Task: estimate the HSE06 result for Mg2YAg3 (P4/mmm) (with the lattice vectors of Mg2YPd3).
Answer: density of states within about 0.2 eV of the Fermi energy 0.365 states/eV per atom

Task: estimate the HSE06 result for LiNbRhIn (F-43m).
Answer: theoretical VBM–CBM gap 1.11 eV